compound & symmetry & case & observed & theory & result \\
\hline
full-Heusler Co2MnSn & - & - & - & r2SCAN meta-GGA & lead of the lowest order, collinear or not, over parallel spins 0.0 meV per magnetic atom \\
Y3InN & Pm-3m & neutral N vacancy & - & r2SCAN meta-GGA & change of the net moment by a vacancy 0.00 μB \\
Ba1 Cu2 Zn3 & No. 191 & (11-21) facet & - & the study of adsorption in HSE06 (starting from r2SCAN+rVV10's structures) & adsorption energy of H by HSE06 -0.256 eV \\
Al1 In2 N3 & No. 36 & - & - & r2SCAN meta-GGA & magnetic moment 0.00 μB per atom \\
HgPt2S3 & P-3m1 & - & - & r2SCAN+rVV10 & formation energy -0.44 eV per atom \\
CdIn4P4Se & R3m & - & - & r2SCAN+rVV10 & density 4.94 g/cm³; energy above competing phases 11 meV/atom; cohesive energy 3.30 eV/atom \\
Cu2 S1 Si1 Te3 Zn1 & No. 8 & substitutional Ni impurity at the Si site & - & the study of a defect (r2SCAN, against HSE06's band edges) & defect's formation energy in mid-gap, under the growth that favours it 1.08 eV; defect's formation energy in mid-gap on its cheapest site, under the growth that favours it 1.08 eV \\
Mg3SbN & Pm-3m & (110) surface & - & r2SCAN meta-GGA & surface energy 1.08 J/m² \\
SnO2 & Pbcn & - & SnO2 (P42/mnm): band gap = 3.5 eV (approximate); SnO2 (rutile, P42/mnm): band gap = 3.5 eV; SnO2 (tetragonal, hexagonal or orthorhombic): density = 6.95 g/cm³ & HSE06 hybrid DFT & calculated least direct gap 3.08 eV; calculated band gap with spin-orbit coupling 3.09 eV; density 6.99 g/cm³; energy above competing phases 12 meV/atom \\
zinc blende mercury(II) selenide & - & - & bulk modulus = 53.8 GPa & r2SCAN+rVV10 & bulk modulus 53 GPa \\
Ba3 O9 Sr1 Ta2 & No. 194 & - & - & HSE06 hybrid DFT & calculated least direct gap 5.49 eV \\
Al1 In1 Mn1 Se4 & No. 82 & - & - & HSEsol & magnetic moment 0.00 μB per atom \\